Task: estimate the HSE06 ΔSCF on r²SCAN+rVV10 geometries result for a surface Hf atom (bonded to 6 O, and to O of the adsorbate; 1.4 Å below the adsorbate-free surface's top heavy atom; one of 2 alike) beside reacted CF3COOH (split into C2F3O2 (on Hf) and H (on O)) on clean monoclinic HfO2(-111) surface (areal coverage of 0.76 per square nanometer) (remark: its lab check passed, but had no case like this; its calibration, in a metal, may not carry over; other products may be lower; less sure for a transition metal in a compound).
Answer: BE(Hf 4f7/2) relative to E_vac of the surface prior to adsorption (single-line experimental calibration) 21.59 eV